N2O on CH2CHCH2/Rh(111) at a precoverage of 3.0 CH2CHCH2/nm², 1.01 nm² of surface per periodic cell / RPBE//rev-vdW-DF2 (remark: the same calculation in rev-vdW-DF2 missed its lab check on clean surfaces) / adsorption energy (negative if bound) 0.44 eV / change in adsorption energy from the clean surface (positive if weaker) 0.21 eV
cubic Sc2O3 (Ia-3), Sn on Sc's site next to a vacancy of Sc, in the lowest form on its migration path / r2SCAN (remark: a rival form or path lies close; not checked against measurements) / relaxation volume (charge -2, Fermi level at the valence band top) 7.8 Å³ / relaxation volume (charge -2, Fermi level at the conduction band bottom) 5.2 Å³
CF4 adsorbed on bare β-Si3N4(0001), coverage 0.67 per nm², reacted: split into CF2 (on N) and 2 × F (on Si), 2 C-F bonds opened / HSE06-D3//r²SCAN+rVV10 (remark: not checked against measurements; the surface is metastable, as it has a lower form; other products may be lower) / reactive adsorption energy from the gas (negative if exothermic) -5.47 eV
aqueous cleavage of the Si-C bond of SiF3-C6H5 (a cluster model of a low-k film, as made or after a plasma) by HF2⁻, microsolvated by 3 extra waters, 1 mol/L etchant, associative route / r²SCAN-D4/SMD//B3LYP-D4 (remark: this method missed its lab check; no saddle was found, so a constrained structure stands in for it) / Gibbs energy of the first transition state relative to the separated reactants (Si-F forms, 25 °C) 27.6 kJ/mol
(-111)-oriented monoclinic HfO2 after surface hydroxylation (2.3 × 10¹⁴ terminal and 2.3 × 10¹⁴ bridging OH groups/cm²), O atom (in C8H18HfO2; bonded to C and Hf) of the adsorbed product of the step O-H* + O-Hf(OtBu)3* → (O)2Hf(OtBu)2* + tBuOH (earlier: Hf(OtBu)4 binds at O-H and loses OtBu as tBuOH), adsorbate coverage of 0.76 per nm² / PBEsol ΔSCF on r²SCAN+rVV10 geometries (remark: its lab check passed, but had no case like this; the product may have lower forms) / core-level O 1s binding energy (from the vacuum level of the adsorbate-free surface, calibrated to one measured line) 536.16 eV / core-level O 1s binding-energy shift (relative to the substrate's own line) 0.81 eV
amorphous Ga2O3 (a-Ga2O3), O atom (bonded to 3 Ga; 2.84 Å from the defect) at interstitial H (charge -1; as a hydroxyl; nearest metals Ga at 2.4 Å, Ga at 2.5 Å, Ga at 2.7 Å, Ga at 2.9 Å and Ga at 3.2 Å) / HSE06 on r²SCAN geometries (remark: such values missed their lab check; a learned potential made the glass; metals trap two of the electrons; includes a lasting rearrangement of the glass) / quadrupole coupling C_Q of ¹⁷O 6.81 MHz
clean Co(0001) surface, surface Co atom (bonded to 9 Co, and to 2 O of the adsorbate; 0.3 Å above the adsorbate-free surface's top heavy atom) beside the adsorbed product of the step O2 → O* + O* (O2 dissociates at its O-O bond), adsorbate coverage of 1.19 per nm² / r²SCAN on r²SCAN+rVV10 geometries (remark: the product may have lower forms) / Bader charge of Co (ground state) 0.50 e / Bader charge of Co (with the core hole, counting its charge) 0.31 e / local spin moment of Co (ground state) 1.96 μB / local spin moment of Co (with the core hole) 0.59 μB
dissociation of adsorbed CH3CH2OH into adsorbed CH2CH2OH and H on Cl-precovered Mo(110) (8.9 Cl atoms per nm²), 1.12 nm² of surface per periodic cell / r²SCAN+rVV10//rev-vdW-DF2 (remark: the same calculation in rev-vdW-DF2 missed its lab check on clean surfaces' barriers; the layer rearranges into a higher form than its reference, and a lower one may exist) / activation barrier from the adsorbed reactant 1.70 eV / reverse activation barrier from the separately adsorbed products 0.77 eV / energy of the transition state relative to the gas-phase reactant 1.38 eV
CoCl2(10-14), reaction Co(dmae)* + Cl* + Hdmae(g) → Co(dmae)2* + HCl(g) (dmae = 2-dimethylaminoethoxide) at a top Co atom (originally bonded to 5 Cl), simulation cell with a 1.49 nm² cross-section parallel to the surface / rev-vdW-DF2//r²SCAN+rVV10 (remark: not checked against measurements) / reaction energy of the ligand's uptake -0.24 eV
the reaction Ni(PF3)4* → Ni(PF3)3* + PF3* on Al/Ni-terminated NiAl(110) precovered with 4.9 C2H5 per nm², 1.64 nm² cell / harmonic transition-state theory on rev-vdW-DF2 (remark: this method missed its lab check on clean surfaces' barriers; no saddle was found on the path; may be too fast, as any rise to the separated fragments isn't counted) / log10 of the forward rate constant in s⁻¹ (200 °C) 0.2 / log10 of the forward rate constant in s⁻¹ (300 °C) 2.9 / log10 of the forward rate constant in s⁻¹ (400 °C) 4.9 / log10 of the reaction probability per collision from the gas (300 °C, if the layer doesn't block it) -10.4
the gas-phase protolysis Mo(CH2CHCH2)4 + HCl → Mo(CH2CHCH2)3Cl + CH3CHCH2 / PW6B95-D3(BJ)//ωB97X-D3(BJ) (remark: the same calculation in ωB97M-V missed its lab check on activation energies) / transition-state enthalpy at 298 K (relative to the separated reactants, singlet path, step 1 of 2) 77.1 kJ/mol
amorphous oxide of In and Ga in the atomic ratio 1:1, O atom (of those within 4 Å) whose 1s level changes most at an O vacancy (charge +2) / LAK on r²SCAN geometries (remark: such values missed their lab check; a learned potential made the glass; some sites aren't minima in HSE06; some sites include a lasting rearrangement of the glass) / size of the quadrupole coupling C_Q of ¹⁷O (mean over the 3 sites where it's bonded to 3 In) 4.35 MHz / size of the quadrupole coupling C_Q of ¹⁷O (mean over the 9 sites where it's bonded to 3 In and 1 Ga) 2.57 MHz / size of the quadrupole coupling C_Q of ¹⁷O (mean over the 3 sites where it's bonded to 4 In) 2.05 MHz / size of the quadrupole coupling C_Q of ¹⁷O (mean over the 9 sites where it's bonded to 1 In and 2 Ga) 4.22 MHz
zinc oxide (ZnO), copper on the zinc site adjacent to sulfur on the oxygen site (Cu_Zn–S_O), charge 0, spin 1/2, about Cs symmetry, nucleus: O with 4 Zn at 1.97 to 1.98 Å, 5.4 Å from the atom with the most spin / PBEsol on HSE06 geometries (remark: the sign means little, as η is near 1) / quadrupole coupling eQVzz/h of ¹⁷O -0.38 MHz
Si2N2O (Cmc21), Cr on Si's site, charge -1, spin 3/2, about C1 symmetry, nucleus: Cr with 1 O at 1.84 Å and 3 N at 1.91 to 1.92 Å, part of the defect and with the most spin / r²SCAN on HSE06 geometries / net spin on the atom (in its Voronoi cell) 2.707 electrons
the second transition state in the aqueous cleavage of the Ge-O bond of Ge(OH)-OGeOH (a cluster model of GeO) by H2O2 (keeping its O-O bond), 3 further explicit waters, etchant at 1 mol/L, associative path; at this point: 3 H transfers / B3LYP-D4/C-PCM / Ge-O distance (bond to the leaving group) 1.957 Å / magnitude of the imaginary frequency 673 cm-1
substitutional Ga on an Hf site near the amorphous HfO2/amorphous In3GaZn2O8 interface, 1.4 Å from interface 1 in a-HfO2, coordinated by 6 O / HSE06 (remark: one site in one model; shallow levels aren't counted) / stable charge with the Fermi level at the VBM of amorphous In3GaZn2O8 0.00 e / stable charge with the Fermi level at the CBM of amorphous In3GaZn2O8 -1 e